Calculated properties

- diamond-cubic Ge, Mn$_\text{Ge}$, neutral defect with 3 unpaired electrons: r2SCAN + T-matrix (remark: not checked against measurements; leaves out scattering by the defect's spin or reorientation) first (lowest) phonon-scattering resonance frequency, from phase shifts, whether sharp or broad 1.7 THz
- theta-Al$_2$O$_3$, (N$_\text{O}$ + V$_\text{Al}$) complex, charge -2, spin 1, on the Al site with 4 O at a mean 1.77 Å and the O site with 3 Al at a mean 1.83 Å, about Cs symmetry: HSE06 (remark: such values missed their lab check; not corrected for spin contamination) spin-spin dipolar zero-field splitting parameter D 47806 MHz, magnitude of the spin-spin contribution to the fine-structure parameter E 408 MHz
- Si substituting for Cu at the coincidence interface of Al-terminated θ-CuAl$_2$(001) with Ta-terminated WC-type TaN(0001), one solute per 1.08 nm² of interface, lattice-matched at 3:15 surface cells with a 15° twist, mismatch strain of 0.1% and -3.7% taken up by TaN: PBEsol (remark: not checked against measurements; an idealized interface, with no sites tried inside the TaN) min E$_{seg}$ vs. substitutional solute in bulk CuAl$_2$ (E$_{seg}$ < 0: segregation favored) -0.39 eV
- ordered Hf$_{0.5}$Zr$_{0.5}$O$_2$ [Pc, #7], (Al$_\text{Zr}$ + F$_\text{O}$) complex, atomically ordered alloy, global-minimum geometry for each charge state q: DD-r2SCAN (remark: not checked against measurements) (0/1-) CTL above the VBM 5.82 eV, pressure coefficient of ε(0/-1) − E$_V$ 14 meV/GPa, d(E$_C$ − E$_T$)/dp, 0/-1 level -1 meV/GPa
- 2H-AlN, (Mg$_\text{Al}$ + S$_\text{N}$) complex, charge +1, spin 1/2, about Cs symmetry, nucleus: S with 3 Al at 2.19 to 2.22 Å and 1 Mg at 2.35 Å, part of the defect, 3.16 Å from the atom with the most spin: HSE06 integrated spin magnetization in the atom's Voronoi volume 0.052 electrons, s-projected spin magnetization within the atom's PAW sphere 0.003 electrons, PAW-sphere p spin population of the atom 0.038 electrons
- Ge–H bond cleavage in GeH$_3$-H via acid hydrolysis with H$_3$O⁺ in water, direct mechanism with no adduct intermediate, 3 additional explicit waters, etchant concentration 1 mol/L: ωB97M-V/SMD//B3LYP-D4 (remark: this method missed its lab check; the change with temperature is unreliable; ωB97M-V's barriers for Ge and SiGe are far above those from measured etch rates) Gibbs free energy of activation ΔG‡ at 80 °C for the greatest climb from the reactants or any previously reached minimum 152.6 kJ/mol, lg(k/s⁻¹) per bond from Eyring theory at 80 °C and c(etchant) = 1 mol/L -9.7, Gibbs free energy of activation ΔG‡ at 160 °C for the greatest climb from the reactants or any previously reached minimum 164.2 kJ/mol, lg(k/s⁻¹) per bond from Eyring theory at 160 °C and c(etchant) = 1 mol/L -6.8
- BN [F$\bar{4}$3m, #216], (V$_\text{B}$ + H$_\text{i}$) complex, charge -1, spin 1/2, about Cs symmetry, nucleus: N with 4 B at 1.56 to 1.58 Å, 2.43 Å from the atom with the most spin: DD-PBE0 on HSE06 geometries a$_{iso}$(¹⁴N) 7.17 MHz, ¹⁴N anisotropic hyperfine constant b (A∥ = a + 2b) 2.59 MHz, ¹⁴N quadrupole coupling constant e²qQ/h 0.14 MHz, integrated spin magnetization in the atom's Voronoi volume 0.040 electrons
- Ag [Fm$\bar{3}$m, #225], Cd impurity: r2SCAN (remark: this method missed its lab check on differences between solutes) equilibrium activation energy for diffusion by the vacancy mechanism, relative to its most stable site 1.40 eV
- gas-phase ligand-exchange reaction TaI$_5$ + SiH(CH$_3$)$_3$ → TaHI$_4$ + SiI(CH$_3$)$_3$: transition-state theory with Eckart tunneling on PBE0-D3(BJ)//ωB97X-D3(BJ) (remark: not checked against measurements) log10(k$_∞$/cm³ molecule⁻¹ s⁻¹) at 100 °C -20.1, log10(k$_∞$/cm³ molecule⁻¹ s⁻¹) at 200 °C -19.1, log10(k$_∞$/cm³ molecule⁻¹ s⁻¹) at 300 °C -18.4, log10(k$_∞$/cm³ molecule⁻¹ s⁻¹) at 400 °C -17.9
- ferroelectric t-PbZr$_{0.5}$Ti$_{0.5}$O$_3$(001) (P4mm) between (001)-oriented chromium plates with no voltage across them, 16 cation planes thick, ending in (Zr,Ti)O2 below and PbO above, ordered alloy, bcc Cr strained to fit the film, abrupt single-domain model, at the bottom electrode: RPBE on r2SCAN+rVV10 geometries (remark: the same calculation in r2SCAN+rVV10 missed its lab check; sensitive to spin; a band edge may be pinned at the Fermi level; carriers spilled into the film in r2SCAN+rVV10, so barriers and fields reflect a pinned band edge, not the interface; electrons in the film probably pin an interface's barrier; includes any change in the interface's bonding) n-type SBH difference between polarization states (away from minus toward the electrode) 0.48 eV
- isolated Na atom on suspended defect-free graphene, strained 4% biaxially in tension: HSE06+rVV10 on r2SCAN+rVV10 geometries (remark: not checked against measurements) activation energy for penetration of the sheet from the site where it lands 12.63 eV
- amorphous 1:4:1 indium-gallium-zinc oxide, O atom (bonded to 1 In, 1 Ga and 1 Zn; 3.11 Å from the defect) at an O vacancy holding one H (charge +1; as H on metal; the missing O was bonded to 1 In, 1 Ga and 2 Zn; nearest metals Zn at 1.9 Å, Zn at 1.9 Å, In at 2.2 Å, Ga at 2.5 Å and Ga at 3.6 Å): HSE06 on r2SCAN geometries (remark: such values missed their lab check; a learned potential made the glass) ¹⁷O QCC (C_Q) 5.11 MHz
- RhAl [Pm$\bar{3}$m, #221], S$_\text{i}$, H$_2$S and H$_2$ partial pressures of 1 bar each, compound formation neglected: r2SCAN (remark: not checked against measurements; the small cell strains the interstitial, raising its energy) log10 of the sulfur solubility (atoms per host atom) at 100 °C -82.2, log10 of the sulfur solubility (atoms per host atom) at 400 °C -46.5, log10 of the sulfur solubility (atoms per host atom) at 800 °C -29.8
- diamond (C), Hf$_\text{C}$, charge -1, spin 1/2, about D2d symmetry, nucleus: C with 4 C at 1.51 to 1.54 Å, 5.07 Å from the atom with the most spin, mean of 8 alike: HSE06 ¹³C Fermi contact term a 4.96 MHz, anisotropic ¹³C HFC A$_{aniso}$ (A∥ = A$_{iso}$ + 2A_aniso) -0.05 MHz, integrated spin magnetization in the atom's Voronoi volume 0.002 electrons, s-projected spin magnetization within the atom's PAW sphere 0.001 electrons
- OsSi [Pm$\bar{3}$m, #221]: PBEsol on rescaled r2SCAN geometries (remark: not checked against measurements) area-normalized bulk ballistic conductance G$_{bal}$/A along [011] at room temperature 0.470 ×10¹⁵ S/m²
- amorphous 3:2:1 indium-gallium-zinc oxide, Ga atom (neighbours O at 1.84, 1.84 and 1.85 Å; H at 1.63 Å; nearest metal In at 3.04 Å; 1.63 Å from the defect) at an O vacancy holding one H (charge +1; as H on metal; the missing O was bonded to 1 In, 2 Ga and 1 Zn; nearest metals Ga at 1.9 Å, In at 2.4 Å, Zn at 2.5 Å, Ga at 2.6 Å and Ga at 3.5 Å): HSE06 on r2SCAN geometries (remark: such values missed their lab check; a learned potential made the glass) C_Q(⁷¹Ga) -11.8 MHz, quadrupole asymmetry parameter η 0.52
- gas-phase formation of WO(NH$_2$)$_3$Cl and HCl from WO(NH$_2$)$_2$Cl$_2$ and NH$_3$ by protonolysis: r2SCAN-D4//ωB97X-D3(BJ) (remark: the same calculation in ωB97M-V missed its lab check on activation energies; the saddle lies below the separated products) enthalpy of the singlet transition state relative to the separated reactants at 298 K 22.3 kJ/mol
- amorphous gallium zinc oxide with an atomic Ga:Zn ratio of 5:1, O atom (bonded to 3 Ga; 3.54 Å from the defect) at an O vacancy holding one H (charge +1; as H on metal; the missing O was bonded to 3 Ga; nearest metals Ga at 1.8 Å, Ga at 1.8 Å, Ga at 2.0 Å, Zn at 2.9 Å and Ga at 3.0 Å): r2SCAN (remark: such values missed their lab check; a learned potential made the glass; the sign means little, as η is near 1) ¹⁷O QCC (C_Q) 3.65 MHz, quadrupole asymmetry parameter η 0.93
- (100)-oriented Si$_{0.5}$Ge$_{0.5}$ with a 2×1 surface whose dimer atoms each carry one F, etch step (*Ge)(*GeF)(*Si)SiF + H(g) → (*GeF)(*Si)SiHF + *Ge• (H• breaking the Si-Ge back bond, from the Si side), at a site with one Si that starts bonded to F at 1.59, Si at 2.35, Ge at 2.39 and Ge at 2.47 Å, whose 2.39 Å bond breaks, 1.22 nm² cell: HSE06-D3(BJ)//r2SCAN+rVV10 (remark: its k-points omit Γ, so the gap may be too wide; one random arrangement of the alloy) calculated pre-reaction bandgap of the thin slab with surface states 1.82 eV, E$_{HOMO}$ − E$_{vac}$ of the slab before reaction -7.36 eV, slab LUMO energy vs. vacuum before the reaction step -5.54 eV, calculated thin-slab band gap including surface states with the products adsorbed 0.74 eV
- bare Pd(111), C atom (in CO; bonded to O, and to 3 Pd of the surface) of reacted W(CO)6 (split into C5O5W (on Pd) and CO (on Pd)), coverage 0.95 per nm²: PBEsol ΔSCF on r2SCAN+rVV10 geometries (remark: its lab check passed, but had no case like this; other products may be lower) E$_B$(C 1s) (E$_F$ = 0, calibrated to one experimental line) 285.70 eV
- cubic Y2O3 [Ia-3], Si migration by the interstitial mechanism, path: the lowest for long-range travel, charge 0: PBEsol (remark: a rival form or path lies close; not checked against measurements) migration volume ΔV$_m$ = ∂E$_m$/∂P 0.2 Å^3, biaxial strain sensitivity of the activation energy for migration, (001) plane, tension positive, signed minimum over orientations -42 meV/%, rate of change of the diffusion barrier with equibiaxial tensile strain in the (001) plane, highest value over orientations 49 meV/%, lower limit over orientations of the slope of hopping barrier versus tensile strain, uniaxial loading along [110] -43 meV/%, max. dE_m/dε over orientations (uniaxial stress ∥ [110], tensile ε > 0) 54 meV/%
- hexagonal ZnO (P63mc) in which V substitutes for 1.39% of the Zn (dopant concentration 5.9×10²⁰ cm⁻³), non-SOC calculation, ordered array of neutral impurities, host at its undoped r2SCAN lattice constants: TASK on r2SCAN geometries (remark: not checked against measurements) band center of the minority-spin V d impurity band in the conduction band relative to E$_{VBM}$ 5.21 eV, minimum energy of the minority-spin V d band within the conduction band, measured from the valence-band edge 4.97 eV, upper edge of the minority-spin V d resonance in the conduction band relative to the VBM 5.59 eV, filling fraction of the minority-spin V d level resonant with the conduction band 0.0 %, fraction of the minority-spin V d conduction-band state localized on V 70 %
- a single S adatom on bare RuAl(110): transition-state theory on rev-vdW-DF2 (remark: the same calculation in r2SCAN+rVV10 missed its lab check on barriers) k$_{hop}$ per path along the easiest direction (T = 25 °C) 5.5 s⁻¹, k$_{hop}$ per path along the easiest direction (T = 100 °C) 1300 s⁻¹, k$_{hop}$ per path along the easiest direction (T = 250 °C) 690000 s⁻¹, k$_{hop}$ per path along the easiest direction (T = 400 °C) 2.2e+07 s⁻¹
- amorphous gallium zinc oxide with an atomic Ga:Zn ratio of 1:2, Zn atom (neighbours O at 1.95, 1.95 and 2.05 Å; H at 1.75 Å; nearest metal Zn at 2.86 Å; 1.75 Å from the defect) at interstitial H (charge -1; as H on metal; nearest metals Zn at 1.7 Å, Zn at 1.8 Å, Zn at 1.9 Å, Zn at 2.6 Å and Zn at 3.3 Å): HSE06 on r2SCAN geometries (remark: such values missed their lab check; a learned potential made the glass; usually not the lowest form at this charge) C_Q (e²qQ/h) of ⁶⁷Zn -22.3 MHz, quadrupole asymmetry parameter η 0.10
- an O vacancy near the interface of amorphous Al2O3 on amorphous SiO2, 3.2 Å into the amorphous Al2O3 from interface 2, at a site bonded to 3 Al: TASK (remark: one site in one model; not converged with the cell's size; the same calculation in HSE06 missed its lab check) defect effective U parameter centered on charge state 0 2.52 eV
- Si(100)-2×1 saturated with one OH and one H per dimer (OH groups aligned on one side of the row), band of the symmetric Si-O stretch of O bonded to two Si (mixed with the symmetric Si-C stretch of CH3 bonded to Si; one mode per cell) at the reacting site after the step O-H* + SiMe3(NMe2) → O-SiMe3* + HNMe2, 1.2 nm² per periodic cell: rev-vdW-DF2 (remark: not checked against measurements; the product may have lower forms) per-cell infrared absorption intensity for light polarized normal to the surface 0.2 km/mol
- amorphous indium zinc oxide with an atomic In:Zn ratio of 5:1, In atom (neighbours O at 2.15, 2.17, 2.21, 2.25 and 2.30 Å; H at 1.88 Å; nearest metal In at 3.07 Å; 1.88 Å from the defect) at an O vacancy holding one H (charge +1; as H on metal; the missing O was bonded to 3 In; nearest metals In at 1.9 Å, In at 2.0 Å, In at 2.1 Å, Zn at 3.5 Å and In at 3.5 Å): HSE06 on r2SCAN geometries (remark: such values missed their lab check, which had only other elements; a learned potential made the glass) C_Q(¹¹⁵In) -142 MHz, quadrupole asymmetry parameter η 0.35
- defect complex of an oxygen vacancy and an added sulfur atom near the a-HfO$_2$/a-In$_3$GaZn$_2$O$_8$ heterointerface, in the amorphous HfO$_2$, 0.1 Å away from interface 1: HSE06 (remark: one site in one model) total spin magnetic moment (q = +6) 0.00 μ_B, shortest bond length of the S atom, to O, charge state +6 1.496 Å, partial charge of the sulfur atom from intrinsic atomic orbitals, charge state +6 1.78 e
- substitutional N on the O site in amorphous In-Ga-O (In:Ga = 1:5), mean of 6 sites, defect anion surrounded by 1 In and 2 Ga, Fermi energy at the conduction band edge, with respect to 1/2 N$_2$ and 1/2 O$_2$: HSE06 (remark: a learned potential made the glass; not checked against measurements, and a related check on crystals missed; a single hole may be bound too weakly) E$_{form}$, charge state 0 4.57 eV
- BAs [F$\bar{4}$3m, #216], one-dimensional strain normal to (110), laterally clamped: r2SCAN true stress σ at a tensile strain of 18% 31.9 GPa, true stress σ at a tensile strain of 21% 33.2 GPa, true stress σ at a tensile strain of 24% 33.7 GPa, true stress σ at a tensile strain of 27% 33.4 GPa, true stress σ at a tensile strain of 30% 32.5 GPa
- monoclinic HfO$_2$($\bar{1}$11) with hydroxyl coverages of 2.3 OH/nm² (terminal) and 2.3 OH/nm² (bridging), reaction O-H* + FeCp2 → O-Fe(C5H5)* + CpH (first ligand exchange), in-plane supercell area 1.31 nm²: ωB97M-V//r2SCAN+rVV10 (remark: not checked against measurements; the path was followed in a higher electronic state) reaction energy to the adsorbed product state, referenced to the separated reactants, before desorption 0.66 eV, desorption energy of the gaseous product -0.37 eV
- abstraction reaction PtCl2(CO)2 + GeH3 → PtCl(CO)2 + GeH3Cl in the gas phase: ωB97X-D3(BJ) activation entropy at 298 K and 1 bar relative to the separated reactants on the doublet surface -146.9 J/(mol K), ΔZPE‡ (doublet, relative to separated reactants) 5.4 kJ/mol